First-principles data

Within SCAN, ZrSnSe4 (Cmmm) is found to have a density of states within about 0.2 eV of the Fermi level of 0.150 states/eV per atom. TaVMoC2 (R3m) was studied in DFT (PBE), where its density of states within about 0.2 eV of the Fermi level equals 0.657 states/eV per atom. Within DFT (PBEsol), NaIrSi3 (I4mm) is found to have a density of states within about 0.2 eV of the Fermi level of 0.359 states/eV per atom, a Drude plasma energy (mean over directions) of 5.310 eV, a Drude plasma energy (in the basal plane) of 5.845 eV, a Drude plasma energy (along c) of 4.035 eV, a resistivity times mean free path, ρλ (mean over directions) of 12.51 10⁻¹⁶ Ω m² and a resistivity times mean free path, ρλ (in the basal plane) of 10.38 10⁻¹⁶ Ω m². BaY2MnO5 (Immm) was studied in LDA+U, where its density of states within about 0.2 eV of the Fermi level equals 0.136 states/eV per atom, its spin polarisation near the Fermi level equals 39.58 % and its largest spin moment on one atom equals 4.416 μB. Within WC, YIn3N4 (Pm-3m) (remark: doubtful) is found to have a density of states within about 0.2 eV of the Fermi level of 0.033 states/eV per atom. NiCu3Al4 (P4/mmm) (-0.75% (110) biaxial strain) was studied in DFT (PBE), where its density of states within about 0.2 eV of the Fermi level equals 0.221 states/eV per atom. Within r2SCAN meta-GGA, ordered In0.75Al0.25 (P-6m2) is found to have a density of states within about 0.2 eV of the Fermi level of 0.440 states/eV per atom and a mean Fermi velocity of 11.57 10⁵ m/s. C15 ScAl2 (+4.5% (001) biaxial strain) was studied in WC, where its density of states within about 0.2 eV of the Fermi level equals 0.635 states/eV per atom, its energy relative to the unstrained cell equals 44.58 meV/atom and its mean in-plane stress, positive in tension equals 8.028 GPa. Within MS2, ReMoO6 (P4/mmm) is found to have a density of states within about 0.2 eV of the Fermi level of 0.159 states/eV per atom. Within DFT (PBEsol), W3PtSi5 (Imm2) is found to have a density of states within about 0.2 eV of the Fermi level of 0.510 states/eV per atom. Cd2LiGe (F-43m) was studied in DFT (PBE), where its density of states within about 0.2 eV of the Fermi level equals 0.438 states/eV per atom, its mean Fermi velocity equals 8.846 10⁵ m/s, its elastic constant C11 equals 44.87 GPa, its elastic constant C12 equals 58.85 GPa and its elastic constant C44 equals 9.46 GPa. Re2SSe2Te (P3m1) was studied in DFT (PBE), where its density of states within about 0.2 eV of the Fermi level equals 0.742 states/eV per atom. WSnTe4 (P3m1) was studied in rSCAN, where its density of states within about 0.2 eV of the Fermi level equals 0.554 states/eV per atom. Within DFT (PBEsol), Zr3Mo3GaSn (R3) (ε_[1-100] = +0.75%, uniaxial) is found to have a density of states within about 0.2 eV of the Fermi level of 1.107 states/eV per atom, an energy relative to the unstrained cell of 0.280 meV/atom and a uniaxial stress, positive in tension of 0.909 GPa. Within PBEsol+U, La2FeSnO6 (Fm-3m) (at a pressure of 10 GPa) is found to have a density of states within about 0.2 eV of the Fermi level of 0.585 states/eV per atom, a spin polarisation near the Fermi level of -88.27 % and a largest spin moment on one atom of 3.958 μB. palladium silicide (Fm-3m) (+1.5% (001) biaxial strain) was studied in r2SCAN meta-GGA, where its density of states within about 0.2 eV of the Fermi level equals 0.443 states/eV per atom, its mean Fermi velocity equals 7.185 10⁵ m/s, its energy relative to the unstrained cell equals -1.139 meV/atom and its mean in-plane stress, positive in tension equals 1.590 GPa. La2FeScO6 (P4/mmm) was studied in AM05, where its density of states within about 0.2 eV of the Fermi level equals 0.392 states/eV per atom and its spin polarisation near the Fermi level equals -76.13 %. Nb4C3N (Pm-3m) was studied in DFT (PBEsol) (remark: doubtful), where its density of states within about 0.2 eV of the Fermi level equals 0.367 states/eV per atom. Within DFT-LDA, Ru4Pt (P-3m1) is found to have a density of states within about 0.2 eV of the Fermi level of 0.983 states/eV per atom. Within DFT (PBE), rock-salt hafnium nitride is found to have a density of states within about 0.2 eV of the Fermi level of 0.312 states/eV per atom and a mean Fermi velocity of 10.66 10⁵ m/s. Within DFT-LDA, epsilon-Cu3Sn (Pmmn) (+2.4% (001) biaxial strain) is found to have a density of states within about 0.2 eV of the Fermi level of 0.242 states/eV per atom, an energy relative to the unstrained cell of 7.539 meV/atom and a mean in-plane stress, positive in tension of 3.540 GPa. Sn2PtTe6 (P-3m1) was studied in DFT-LDA, where its density of states within about 0.2 eV of the Fermi level equals 0.524 states/eV per atom. Within DFT (PBEsol), Fe2Co2Ni (I4mm) (strained +2.4% in shear between [110] and [001]) is found to have a density of states within about 0.2 eV of the Fermi level of 1.255 states/eV per atom, a spin polarisation near the Fermi level of -73.63 %, a largest spin moment on one atom of 2.551 μB, an energy relative to the unstrained cell of 2.731 meV/atom and a shear stress of 3.369 GPa. MoCr3Si4 (R3) was studied in r2SCAN meta-GGA, where its density of states within about 0.2 eV of the Fermi level equals 0.884 states/eV per atom.